{"formula": "AuScGe", "sg": "F-43m", "xc": "r²SCAN", "electrons per atom (filled shells, Ge 4p)": 3.3, "band centre from the valence band top (filled shells, Ge 4p) [eV]": -3.00}